Ta in Im-3m, (001) surface, 11.5 Å film | DFT (PBEsol) | γ_surf 2.83 J m⁻² [observed: Ta (Im-3m): mean surface energy 2.5 J/m² (solid at melting point)]
(100)-oriented InAg8 surface in I4/mmm, #139, 13.0 Å film | r2SCAN+D3(BJ)-ATM | γ_surf 1.23 J m⁻²
SrHfSb2 in R-3m, (11-20) surface, 4.2 Å film | PET-OMat-S (machine-learned potential) | γ_surf 0.53 J m⁻²
(11-20)-oriented CdPbSTe surface in R3m, #160, 8.4 Å film | DFT (PBEsol) | γ_surf 0.28 J m⁻²